Task: estimate the r2SCAN on HSE06 geometries result for a Sn–Ga defect pair (SnSi–GaSi) in Si (charge 0, spin 1/2, about C3v symmetry, nucleus: Si with 3 Si at 2.34 to 2.35 Å and 1 Sn at 2.53 Å, 2.53 Å from the atom with the most spin, mean of 3 alike) (remark: probably depends on the cell's size; the isotropic part lacks core polarization).
Answer: ²⁹Si a_iso -1.06 MHz and anisotropic part b of the silicon-29 hyperfine interaction (where A∥ = a + 2b) -3.20 MHz